formula, case, method, remark, result
chlorine-terminated monoclinic HfO2(-111) with 2.3 terminal and 6.9 bridging Cl atoms per square nanometre, "O atom (bonded to H and C; donating an H bond to Cl) of intact adsorbed HCOOH, at a coverage of 0.76/nm²", r2SCAN+rVV10, -, bond length O-H 1.00 Å; bond length O-C 1.29 Å; hydrogen-bond length from H to its acceptor (donated to Cl) 2.06 Å; height above the adsorbate-free surface's top heavy atom 1.9 Å
bare Cu(100), "O atom (bonded to H and C, and to Cu of the surface; donating an H bond to O) of intact adsorbed hexafluoroacetylacetone (enol), coverage 0.99 per nm²", r2SCAN+rVV10, -, bond length O-H 0.99 Å; bond length O-C 1.44 Å; bond length O-Cu (to the surface) 2.08 Å; hydrogen-bond length from H to its acceptor (donated to O) 1.73 Å; height above the adsorbate-free surface's top heavy atom 2.0 Å
hydroxylated w-ZnO(0001) with a bridging OH coverage of 5.6 nm⁻², "O atom (in C2H7InNO; bonded to H and In) of the adsorbed product of the step O-In(NMe2)2* + H2O → O-In(NMe2)(OH)* + HNMe2 (earlier: In(NMe2)3 monomer binds at O-H and loses NMe2 as HNMe2), at a coverage of 0.92/nm²", r2SCAN+rVV10, the slab has an unscreened polarization field; the product may have lower forms, bond length O-H 0.96 Å; bond length O-In 2.01 Å; height above the adsorbate-free surface's top heavy atom 3.5 Å
"ZrO2(-111) (monoclinic, hydroxylated, bridging OH at 4.5 nm⁻²)", "surface O atom (bonded to H and Zr, and to W of the adsorbate; 0.5 Å above the adsorbate-free surface's top heavy atom) beside intact adsorbed WF6, at a coverage of 0.75/nm²", r2SCAN+rVV10, a bond of the surface opens, bond length O-H 0.97 Å; bond length O-Zr 2.27 Å; bond length O-W (to the adsorbate) 2.03 Å
clean rutile-TiO2(110) slab, "surface O atom (bonded to H and 2 Ti; level with the adsorbate-free surface's top heavy atom) beside reacted HCOOH (split into CHO2 (on Ti) and H (on O)), at a coverage of 0.87/nm²", r2SCAN+rVV10, other products may be lower, bond length O-H 0.96 Å; shortest bond length O-Ti 2.01 Å; longest bond length O-Ti 2.03 Å
α-cristobalite SiO2 (101) with silanol number α_OH = 4.9 nm⁻² (single silanols), "O atom (in H2IO3Si; bonded to H and O; accepting an H bond from O, donating an H bond to O) of the adsorbed product of the step O-SiH2I* + O3 → O-SiHI(OOOH)* (earlier: SiH2I2 binds at O-H and loses I as HI), at a coverage of 0.61/nm²", r2SCAN+rVV10, the product may have lower forms, bond length O-H 0.99 Å; bond length O-O 1.41 Å; hydrogen-bond length from H to its acceptor (accepted from O) 1.88 Å; hydrogen-bond length from H to its acceptor (donated to O) 1.80 Å; height above the adsorbate-free surface's top heavy atom 1.1 Å